Calculated properties

Compound	Space group	Case	Method	Remark	Bulk modulus [GPa]
Tl2Te5	I4/m	-	PBEsol	-	19
ordered InSe0.75S0.25	P3m1	P3m1-type order, 0% pairs of dissimilar atoms	PET-MAD-S 1.6+D3(BJ) (machine-learned potential)	-	30
WVSiN	Pmm2	-	SevenNet-0 (machine-learned potential)	-	275
RbAu4Cd6	P-6m2	-	PET-OMat-S (machine-learned potential)	-	51
ordered HgS0.5Te0.5	P-4m2	-	Stillinger-Weber (force field)	-	51
In2GaAl3N6	Cm	-	PET-MAD-S 1.6 (machine-learned potential)	-	180
L12 FeCu3	-	-	MACE-MPA-0 (machine-learned potential)	not the ground state	133
Ga2Te5	I4/m	-	PBEsol	-	23
Zn6S3SeTe2	P3m1	-	PET-OMAD-S (machine-learned potential)	-	61
ordered Sn0.25Ge0.375Si0.375	Pm	-	SevenNet-0 (machine-learned potential)	-	56
Al3PAs2	P3m1	-	PET-OMAD-S (machine-learned potential)	-	72
monoclinic NaOH	P21/m	-	AM05	-	23
In3P2Sb	Imm2	-	PBE+D3(BJ)	-	55
Ga4NAs2Sb	Pmm2	-	PET-OMAD-S (machine-learned potential)	-	75
GaAlS3	R-3	-	MACE-MPA-0 (machine-learned potential)	-	89
In3P2As	I-4m2	-	LDA	-	69
ordered AlAs0.875P0.125	Pmm2	-	GFN1-xTB (tight binding)	-	68
ThSbSe	P4/nmm	-	r²SCAN	-	84
KSnP	P63mc	-	PET-OMAD-S+D3(BJ) (machine-learned potential)	-	34
LaAgV2O6	P4/mmm	-	MACE-MPA-0 (machine-learned potential)	-	183
Na2Se	P63/mmc	constrained to the Na2S lattice	PBE+D4	-	43
ordered Sc0.5Ga0.5N	P4/mmm	constrained to the ScAlN2 lattice	PBEsol	-	261
MgCdAlGa3S8	R3m	-	MACE-MPA-0 (machine-learned potential)	-	79
ordered CdSe0.5Te0.5	P-4m2	-	SevenNet-l3i5 (machine-learned potential)	-	37